First-principles data

| Formula | Symmetry | System | Functional | Remark | ω_max(Γ) [cm-1] |
|---|---|---|---|---|---|
| Cs2SnCd2Te4 | #12 | in the Rb2SnCd2Te4 lattice | r²SCAN | without LO-TO splitting | 166 |